DFT results

a free-standing (101) film of 6 cation layers cut from tetragonal (P42/nmc) HfO2, indexed on a 3.6 × 3.6 × 5.2 Å cell, with 2 H2O taken up on each face, doped with 2 N for O and 1 O vacancy per 45 Å² cell, dopants in the second cation layer at the face with the lower vacuum level before doping
functional: r2SCAN+rVV10
remark: this method missed its lab check; includes the doped film's leaving its phase
segregation energy E_seg relative to the slab center (negative = favorable): 0.045 eV per N